Calculated properties

Formula	Symmetry	Case	Functional	Remark	Result
fluorite-type cobalt disilicide	Fm3̄m, #225	migration of the Pd_Co–v_Co pair, path: the lowest for long-range travel	PBEsol	not checked against measurements	migration barrier at a hydrostatic volume change of -1.5% 2.465 eV; migration barrier at a hydrostatic volume change of +1.5% 2.383 eV; migration barrier at -2% biaxial strain in the (001) plane in the most favourable orientation 2.386 eV; migration barrier at +2% biaxial strain in the (001) plane in the most favourable orientation 2.376 eV; migration barrier at -1% strain under uniaxial stress along [100] in the most favourable orientation 2.425 eV; migration barrier at +1% strain under uniaxial stress along [100] in the most favourable orientation 2.383 eV
gaseous SnMe3(OPh)	-	name: trimethyl(phenoxo)tin	binary-encounter-Bethe (BEB) theory on Hartree-Fock orbitals with an ωB97M-V threshold	not checked against measurements	total electron-impact ionization cross section at 50 eV 24.7 Å²; total electron-impact ionization cross section at 70 eV 26.2 Å²; total electron-impact ionization cross section at 100 eV 25.4 Å²; total electron-impact ionization cross section at 200 eV 20.1 Å²; total electron-impact ionization cross section at 500 eV 11.8 Å²; total electron-impact ionization cross section at 1000 eV 7.11 Å²